Computed values

compound, symmetry, case, functional, remark, result
alpha-gallium mononitride, -, "complex of gallium-site magnesium and gallium-site cadmium, charge -1, spin 1/2, about Cs symmetry, nucleus: Mg with 4 N at 2.02 to 2.05 Å, part of the defect, 2.05 Å from the atom with the most spin", PBEsol on HSE06 geometries, -, CQ(²⁵Mg) 6.40 MHz; Voronoi spin population of the atom 0.004 electrons
clean C54 TiSi2(001) surface, -, "surface Ti atom (bonded to 8 Si, and to Cl of the adsorbate; 0.1 Å above the adsorbate-free surface's top heavy atom) beside reacted SiH3Cl (split into SiH3 (on Si and Ti) and Cl (on Ti)), coverage 0.64 per nm²", r²SCAN ΔSCF on r²SCAN+rVV10 geometries, "its lab check passed, but had no case like this; the thin slab distorts; the surface is metastable, as it has a lower form; its calibration, in a metal, may not carry over; other products may be lower", "Ti 2p3/2 core-level binding energy (CLBE, Fermi-level reference, aligned to one measured peak) 454.19 eV"
an NbOI2-type monolayer of TiOCl2, -, "in a form with no polar shift, on the polar form's lattice", LDA, not checked against measurements, E_rel (reference: polar structure) 110.08 meV per 8-atom cell
adsorbate-free α-Al2O3(0001), -, "reaction Al(SCH3)3* + 3 H* (on O) → Al vacancy holding 3 H + Al(SCH3)3(g) at a top Al atom (originally bonded to 3 O), 1.37 nm² cell", RPBE//r²SCAN+rVV10, not checked against measurements, energy cost of releasing the etch product from the surface into the gas phase 4.38 eV
oxygen vacancy near the Al2O3/Si(001) interface, -, "0.5 Å into the amorphous Al2O3 from interface 2, the lower (001) face of Si against Al2O3, total charge +1, reaction: H in the O vacancy → the vacancy + H on a nearby anion", r²SCAN + harmonic transition-state theory, one path at one site in one model; only H's modes are counted; no tunnelling; not checked against measurements, "ratio of forward rate constants for H and D, kf(H)/kf(D), at 125 °C 1.9; ratio of forward rate constants for H and D, kf(H)/kf(D), at 400 °C 1.6"
amorphous 3:2:1 indium-gallium-zinc oxide, -, "O atom (bonded to 2 Ga and 2 Zn at 1.88 to 2.11 Å), defect-free, quenched sample 4", r²SCAN with semicore states, such values missed their lab check; a learned potential made the glass, ¹⁷O quadrupole coupling constant (C_Q) -2.69 MHz
single Ni adatom on the bare anatase TiO2(101) surface, -, -, r²SCAN+rVV10, "this method missed its lab check on metal adatoms; one such structure, met by chance", "atomic adsorption energy with respect to the isolated atom, once incorporated into or reconstructing the surface -3.341 eV"
YF3(010) + 1 YF3 unit, -, "added Y atom (originally bonded to 6 F) carrying 1 CH3 (the surface has 1 F fewer), 1.66 nm² cell", r²SCAN+rVV10, -, Bader charge q of the yttrium atom 2.28 e; net Bader charge of all ligands -0.68 e; Y atom outward displacement 0.03 angstrom; bond length from the Y atom to its nearest bonded surface atom 2.11 angstrom; number of unbroken bonds between the Y atom and the surface 5
Ga3AlP4 (gallium aluminum phosphide), #215, "aluminum-site zirconium, an ordered alloy", HSE06, -, "dNN(Zr–P) at q = 0 2.51 angstrom; distance of the Zr atom from the lattice site, charge 0 0.02 angstrom; dNN(Zr–P) at q = -1 2.51 angstrom; distance of the Zr atom from the lattice site, charge -1 0.02 angstrom"
"antipolar orthorhombic (Pbca) HfO2 with La on 12.5% of the cation sites and compensating vacancies on 3.12% of the O sites, with the dopants filling adjacent cation planes in turn, normal to the polar phase's a axis", -, "stress-free, Hf28La4O62 cell", PBEsol, not checked against measurements, minimum pseudocubic lattice parameter 5.059 angstrom; intermediate edge length of the pseudocubic cell 5.121 angstrom; long-axis lattice parameter of the pseudocubic cell 5.292 angstrom
clean Pd(111), -, "C atom (in CH3; bonded to 3 H, and to Pd of the surface; one of 2 alike) of reacted GaMe3 (split into CH3Ga (on Pd) and 2 × CH3 (on Pd)), coverage 0.95 per nm²", PBEsol ΔSCF on r²SCAN+rVV10 geometries, not checked against measurements; other products may be lower, "C 1s CLS (ref.: C bonded to 3 H and Ga in GaMe3 gas, WF of adsorbate-free surface added) -1.35 eV"
a-InGaO (In:Ga = 2:1), -, "O atom (bonded to 2 In and 1 Ga; 3.00 Å from the defect) at interstitial H (charge -1; as H on metal; nearest metals In at 1.8 Å, In at 2.0 Å, Ga at 2.7 Å, In at 3.5 Å and In at 3.6 Å)", r2SCAN, "not checked against measurements; a learned potential made the glass; usually not the lowest form at this charge; includes a lasting rearrangement of the glass; without the cell's charged background, about 0.2 eV higher per unit of positive charge; with the core hole its sign may differ", initial-state contribution to the O 1s binding energy shift from the average over O atoms in the defect-free film 0.02 eV; initial-state O 1s core-level binding energy shift relative to the same atom in the defect-free structure -0.33 eV
dissociation of adsorbed CH3CH2OH into adsorbed CH3CHOH and H on Rh(111) with 1.9 preadsorbed Cp ligands per nm², -, 1.57 nm² cell, optB88-vdW//rev-vdW-DF2, the same calculation in rev-vdW-DF2 missed its lab check on clean surfaces' barriers; any barrier to entering the layer is left out, "Ea,app (from the gas-phase reactant) 0.00 eV"
a-GaZnO (Ga:Zn = 1:5), -, "Ga atom (bonded to 4 O; 3.61 Å from the defect) at an O vacancy (charge +2; the missing O was bonded to 4 Zn; nearest metals Zn at 1.6 Å, Zn at 1.9 Å, Zn at 2.2 Å, Zn at 2.5 Å and Zn at 3.1 Å)", r2SCAN, such values missed their lab check; a learned potential made the glass; includes a lasting rearrangement of the glass, gallium-71 quadrupolar coupling C_Q 13.4 MHz; asymmetry parameter of the nuclear quadrupole interaction 0.86
"gas-phase ligand-exchange intermediate (reactants TiHF3 + AlH3, products TiH2F2 + AlH2F)", -, "singlet, with both the old and the new bonds", ωB97X-D3(BJ), -, S − S(separated reactants) at 298 K and 1 bar -142.3 J/(mol K); Ti–Al distance for the extra bond between the two reactants 2.84 angstrom; Mayer bond order of the additional Ti–Al bond between the two reactants 0.24; Hirshfeld charge of the first reactant fragment -0.05 e
Si/Ti-terminated Ti5Si3(0001) with adsorbed CCHCHCC, -, -, rev-vdW-DF2, -, nearest-neighbour C_ads–Ti_surf distance 1.98 angstrom; nearest-neighbour C_ads–Si_surf distance 2.04 angstrom; maximum C-C bond length within the adsorbate 1.45 angstrom; longest C–H bond in the adsorbed species 1.10 angstrom
α-cristobalite SiO2(101) with 4.9 single silanols per nm², -, "reaction O-H* + SnEt4 → O-SnEt3* + C2H6 (first ligand exchange), 1.63 nm² cell", r²SCAN+rVV10, not checked against measurements, "pre-reaction adsorption energy (negative = energetically favorable) -0.70 eV; reaction energy after byproduct desorption, relative to the separated reactants -1.45 eV; net energy change from isolated reactants to isolated products at the most favorable site examined -1.51 eV; reaction energy from isolated reactants to adsorbed products (before desorption) -1.76 eV; desorption energy of the gas-phase product 0.31 eV"
the reaction dmap* + HCOOH* → Hdmap* + HCOO* on Ni(111), -, "Hdmap: 1-dimethylamino-2-propanol, dmap: 1-dimethylamino-2-propoxide", optB88-vdW//rev-vdW-DF2, not checked against measurements, reaction energy at infinite separation of the adsorbed species 0.08 eV
a-InGaO (In:Ga = 3:1), -, "O atom (bonded to 1 In and 1 Ga at 1.80 to 2.07 Å), defect-free, quenched sample 8", r²SCAN with semicore states, such values missed their lab check; a learned potential made the glass, ¹⁷O quadrupole coupling constant (C_Q) -5.75 MHz
H-decorated O vacancy near the interface of amorphous SiO2 on amorphous InGaZnO4, -, 3.1 Å into the amorphous InGaZnO4 from interface 2, HSE06, one site in one model; shallow levels aren't counted; the passivant doesn't stay bonded at the defect; its depth differs with its charge, stable charge state at the a-InGaZnO4 VBM 3 e; stable charge state at the CBM of amorphous InGaZnO4 1 e
β-Ga2O3 (C2/m) with Re on 4.17% of the Ga sites (1.6×10²¹ cm⁻³), -, "periodic array of neutral dopants, site beside 6 O, at the undoped r2SCAN lattice, site symmetry m, no spin-orbit coupling", r2SCAN, "not checked against measurements; dopant states pin the Fermi level, so the carrier count is an estimate", "mean energy of the lowest Re d minority-channel level in the conduction band above the VB edge 3.66 eV; lower edge of the lowest minority-spin Re d band in the conduction band relative to the VBM 3.59 eV; minority-spin lowest Re d band top in the conduction band, referenced to the valence band maximum 3.70 eV; lowest minority-spin CB Re d level occupation 80 %; percentage of the lowest minority-spin Re d level in the conduction band residing on Re 81 %"
subsurface interstitial C under the Al-terminated Al3Ta(110) surface, -, "1.4 C atoms/nm², most stable site 2.15 to 5 Å deep", rev-vdW-DF2, -, maximum host-atom displacement 0.22 angstrom; energy penalty for host lattice deformation 0.48 eV
rhombohedral dibismuth tritelluride, #166, "bismuth-site platinum, with the pure elements as reservoirs", HSE06, a hybrid suits this metal reservoir poorly; not checked against measurements, defect formation enthalpy with the Fermi energy at midgap 0.38 eV; thermodynamically stable charge state at EF = E_VBM + Eg/2 1 e; formation energy E_f of the defect with charge +1 for a Fermi level at the top of the valence band -0.06 eV; formation energy E_f of the defect with charge -1 for a Fermi level at the top of the valence band 1.22 eV
vanadium(III) nitride, #187, "Nb impurity, rich limits set by the pure elements or spontaneous vacancies, ignoring other compounds", PBEsol on r²SCAN geometries, not checked against measurements, "Q_int (equilibrium, V-rich, from the most stable site) 12.35 eV; Q_int (equilibrium, N-rich, from the most stable site) 15.10 eV"
gaseous La(allyl)3, -, name: tris(allyl)lanthanum, binary-encounter-Bethe (BEB) theory on G0W0 levels//ωB97X-D3(BJ), not checked against measurements, total electron-impact ionization cross section Q_ion(50 eV) 31.0 Å²; total electron-impact ionization cross section Q_ion(70 eV) 32.0 Å²; total electron-impact ionization cross section Q_ion(100 eV) 30.6 Å²; total electron-impact ionization cross section Q_ion(200 eV) 23.6 Å²; total electron-impact ionization cross section Q_ion(500 eV) 13.5 Å²; total electron-impact ionization cross section Q_ion(1000 eV) 8.12 Å²
a-GeSe2, -, "one HCl molecule, at one cell's bottleneck, centred 1.69 Å from the nearest atom of the undisturbed glass, closest contact H to Se 2.20 Å, at the transition state", r²SCAN+rVV10, "a learned potential made the glass; the gas only turns or shifts at the saddle; the barrier is only a lower bound for its path; a lower path may be missing; the top is approximate, as no saddle converged", highest harmonic vibrational wavenumber of the guest in the rigid glass 2290 cm-1; 2nd highest guest harmonic frequency in the frozen-host approximation 530 cm-1; 3rd highest harmonic normal-mode frequency of the gas species with the glass network fixed 420 cm-1; 4th highest harmonic eigenfrequency of the guest with the glass immobilised 140 cm-1; 5th highest harmonic eigenfrequency of the guest with the glass immobilised 130 cm-1
gas-phase dissociative ionization e⁻ + Hf(NMe2)3(SMe) → Hf(NMe2)3⁺ + SMe + 2 e⁻, -, -, ωB97M-V//ωB97X-D3(BJ), not checked against measurements, thermodynamic threshold energy at 0 K 9.37 eV
bare Pt(111), -, "surface Pt atom (bonded to 9 Pt, and to C of the adsorbate; 0.2 Å above the adsorbate-free surface's top heavy atom; Pt-Pt 2.77 to 2.91 Å, Pt-adsorbate C 1.84 Å) beside reacted Mo(CO)6 (split into C5MoO5 (on Pt) and CO (on Pt)), coverage 0.94 per nm²", PBEsol ΔSCF on r²SCAN+rVV10 geometries, "its lab check passed, but had no case like this; other products may be lower", "Pt 4f7/2 core-level binding energy (CLBE, Fermi-level reference, aligned to one measured peak) 72.18 eV; Pt 4f7/2 binding energy shift relative to the substrate peak 1.12 eV"
gaseous CoCp(py)⁺, -, "quartet, cation of: (cyclopentadienyl)(pyridine)cobalt", B2GP-PLYP-D3(BJ)//ωB97X-D3(BJ), "the doublet is spin-contaminated, so the true gap may differ much", doublet–quartet electronic energy gap (ED − EQ) 0.64 eV
"thermal ALD of WSi2 on Si-terminated tetragonal WSi2(112) using W(CO)6, SiH4 and H2 in sequence", -, "doses: 10 Pa for 2 s then 100 Pa for 10 s then 100 Pa for 10 s, with 5 s purges", a mean-field microkinetic model on rev-vdW-DF2 (worse than guessing on published processes), "this model missed its lab check; growth from the precursor alone may be false; the model has no sink for the precursor's carbon, so any that stays limits growth; saturation is unsure, as dense layers rebuild the surface; unlimited, CVD-like growth from an endless supply of gas; not yet steady", net Si GPC at 400 °C 29 atoms/nm²; net W GPC at 400 °C 14 atoms/nm²
pristine p(2×2)-reconstructed Ge(100) with buckled dimers, -, "C atom (bonded to O and Co; one of 2 alike) of intact adsorbed CoCp(CO)2, coverage 0.78 per nm²", PBEsol ΔSCF on r²SCAN+rVV10 geometries, "its lab check passed, but had no case like this; less sure, as electrons probably drifted into a level that the hole pulls down", "EB(C 1s) (adsorbate-free surface E_vac = 0, calibrated to one experimental line) 292.48 eV"
m-hafnium dioxide, -, "complex of hafnium-site yttrium and hafnium-site tantalum, charge -1, spin 1/2, about C1 symmetry, nucleus: O with 1 Ta at 2.03 Å and 2 Hf at 2.07 to 2.12 Å, 2.03 Å from the atom with the most spin", r²SCAN on HSE06 geometries, in a test radical the isotropic part was over 25% off the all-electron value, isotropic ¹⁷O HFCC 0.06 MHz; uniaxial hyperfine constant b of the oxygen-17 nucleus (A∥ = a + 2b) -3.00 MHz